{"compound": "hexagonal BaIn₂P₂", "space_group": "P6₃/mmc, #194", "method": "r²SCAN+rVV10", "crystal density [g/cm^3]": 5.14, "energy above the lowest-energy combination of other phases [meV/atom]": 6, "energy of cohesion [eV per atom]": 3.69}
{"compound": "orthorhombic CuInTeS", "space_group": "I2₁2₁2₁, #24", "method": "r²SCAN+rVV10", "cell volume per atom [Å³ per atom]": 25.1}
{"compound": "stibnite-type BiSbSe₃", "method": "HSE06", "theoretical smallest direct gap [eV]": 1.41}
{"compound": "monoclinic SrMn₄O₈", "space_group": "C2/m, #12", "method": "r²SCAN", "crystal density [g/cm^3]": 4.05, "energy above the lowest-energy combination of other phases [meV/atom]": 38, "energy of cohesion [eV per atom]": 5.13}